Computed values

C on O's site with added H near the interface of amorphous HfO2 on amorphous InGa3Zn2O8, 6.8 Å into the amorphous InGa3Zn2O8 from interface 2 / HISS (remark: one site in one model; shallow levels aren't counted; the passivant doesn't stay bonded at the defect; includes a wider rearrangement of the stack) / lowest-formation-energy charge state with the Fermi level at the valence band edge of amorphous InGa3Zn2O8 7 e / stable charge state with the Fermi level at the conduction band minimum of a-InGa3Zn2O8 -1 e
oxygen vacancy with incorporated nitrogen near the interface between amorphous Al2O3 and the amorphous InGa3Zn2O8 beneath it, a-Al2O3 side of interface 2, d = 0.4 Å / HISS (remark: one site in one model; shallow levels aren't counted; the defect moves or rebonds away from this site; includes a wider rearrangement of the stack; a more oxidized form may be more stable) / lowest-formation-energy charge state with the Fermi level at the valence band edge of amorphous InGa3Zn2O8 5 e